Simulation summary

Hf<sub>3</sub>VO<sub>8</sub> (Pm); PBEsol; avg. NN distance at the Hf site (5 neighbors): 2.009 angstrom